DFT (PBEsol) gives a neutral N interstitial in MoCuAl2 (space group Cmmm) (32-atom cell) a DOS within ~0.4 eV of EF of 0.379 states/eV per atom.
DFT (r2SCAN) gives a Be atom occupying a Ge lattice site in Hf₂Ge (space group I4/mcm) (Be doping level: 12.5%) a DOS within ~0.4 eV of EF of 0.543 states/eV per atom.
DFT (PBEsol) gives the neutral Cr vacancy in CrB₂ (space group P6₃/mmc) (supercell of 48 atoms) a DOS within ~0.4 eV of EF of 0.353 states/eV per atom.
DFT (r2SCAN) gives a Si atom occupying a Sb lattice site (8-fold site) in CaZn₂Sb₂ (space group Amm2) (site fraction 1/12) a DOS within ~0.4 eV of EF of 0.203 states/eV per atom.
DFT (r2SCAN) gives a Pt atom occupying a Pd lattice site (site 1 of 2) in NbWPd₂Si₂ (space group P2₁/m) (site fraction 1/8) a DOS within ~0.4 eV of EF of 0.457 states/eV per atom.
DFT (PBEsol) gives Ti2Co3NiGe4 (space group C222) a DOS within ~0.4 eV of EF of 0.829 states/eV per atom.
DFT (r2SCAN) predicts that a C atom occupying a Se lattice site in rock-salt ScSe (space group Fm3̄m) (site fraction 1/16) has a DOS within ~0.4 eV of EF of 0.590 states/eV per atom.
DFT (PBEsol) predicts that a Bi atom occupying a Ge lattice site in SrCuPtGe₂ (space group I4̄m2) (site fraction 1/10) has a DOS within ~0.4 eV of EF of 0.408 states/eV per atom.